Calculated properties

| Formula | Symmetry | Case | Method | Remark | Result | experiment |
|---|---|---|---|---|---|---|
| AlInN₂ | No. 156 | (0001) in-plane biaxial strain of +1.5% | GGA-PBE | - | electron effective mass 0.13 m0 | - |
| AlGa | No. 65 | - | optB86b-vdW | - | E_form 0.06 eV atom⁻¹ | - |
| CoCuPt | No. 194 | fixed CoCuIn cell | GGA-PBE | - | total magnetic moment per atom 0.74 μB/atom | - |
| Cd₂IP | No. 156 | uniaxially strained by +1% along [11-20] | MACE-MPA-0 (machine-learned potential) | without LO-TO splitting | ω_max(Γ) 294 cm⁻¹ | - |
| CuPt-ordered AlAs₂Ga | - | under 1 GPa | PBE0@PBE | - | theoretical minimum direct band gap 2.332 eV | - |
| GaNbSe₄ | No. 10 | (100) in-plane biaxial strain of +1.6% | PBE+D3(BJ) | - | mean atomic volume 22.4 A^3/atom | - |
| rock-salt AgF | No. 225 | (001) in-plane biaxial strain of +1.5% | GGA-PBE | - | density 6.611 g cm⁻³; average nearest-neighbor distance 2.456 Å; min. Ag–1NN distance 2.456 Å; longest Ag–X distance (X = first-shell neighbor) 2.547 Å; relative change in the (001) interplanar spacing -2.154 % | unstrained AgF (rock salt (B1), Fm-3m): density 7.076 g/cm³ |
| Ba₂NbO₆Sc | No. 123 | - | r2SCAN+rVV10 | - | electron effective mass 0.46 m0 | - |
| BrCu₂H₃O₃ | No. 166 | - | r²SCAN | - | density 4.316 g cm⁻³; average nearest-neighbor distance 1.345 Å; a 6.984 Å; lattice parameter c 14.10 Å | CuBr2(Cu(OH)2)3 (phase not stated): density 4 g/cm³ |
| GeSi3C4 | Cm | - | GGA-PBEsol | - | mean atomic volume 10.8 A^3/atom | - |
| Au₃In₂ | No. 164 | - | SevenNet-0 (machine-learned potential) | - | E_form -0.18 eV atom⁻¹ | - |
| HfO₄Zr | No. 115 | (001) in-plane biaxial strain of -1% | GGA-PBEsol | - | mean atomic volume 10.8 A^3/atom | - |
| zinc-blende SZn | - | - | Stillinger-Weber (force field) | - | ΔE relative to P63mc 0.00 meV/atom | - |
| Al₃As₅Ga₂ | No. 160 | (10-10) in-plane biaxial strain of -3% | GGA-PBE | - | harmonic mean of the directional hole effective masses 0.158 m0; strain energy E_s 19.26 meV/atom; ⟨σ_∥⟩ (tension positive) -4.442 GPa | - |
| h-FeLuO₃ | No. 185 | uniaxially strained by -2.4% along [0001] | GGA-PBE | - | mean lateral strain ε_lat 0.892 % | - |
| Ga5Al3Se8 | P3m1 | +2% biaxial strain in the (0001) plane | r2SCAN+D3(BJ) | - | a 3.825 Å; lattice parameter c 32.01 Å; density 4.346 g cm⁻³; average nearest-neighbor distance 2.468 Å; min. Al–1NN distance 2.460 Å; longest Al–X distance (X = first-shell neighbor) 2.484 Å | - |
| Ag₂Al₅Mn₃ | No. 123 | - | MACE-MPA-0 (machine-learned potential) | - | mean atomic volume 14.6 A^3/atom | - |
| AlCdGa₃MgSe₈ | No. 160 | - | HSE06@PBE | - | theoretical band gap E_g 1.39 eV | - |
| FeNbSb | No. 216 | - | r²SCAN | - | theoretical minimum direct band gap 1.391 eV | - |
| Hf₃S₁₀Zr₂ | No. 12 | uniaxially strained by +2% along [010] | PBE+D3(BJ) | - | harmonic mean of the directional hole effective masses 0.645 m0; strain energy E_s 3.420 meV/atom; uniaxial stress (+ tensile, − compressive) 2.576 GPa | - |
| CsPbI3 | Pm-3m | - | GW (G0W0@PBE) | - | theoretical minimum direct band gap 1.896 eV | - |
| Cs2RbTaO8 | I-42m | - | HSE06@PBE | - | theoretical minimum direct band gap 6.052 eV | - |
| TaC | P63mc | on the lattice of TaN | GGA-PBEsol | - | average DOS within approximately ±0.2 eV of the Fermi level 0.755 states/eV per atom; average electron speed at the Fermi level 3.862 10⁵ m/s | - |
| HfRuB | P-62m | - | MACE-MPA-0 (machine-learned potential) | - | mean atomic volume 13.2 A^3/atom | - |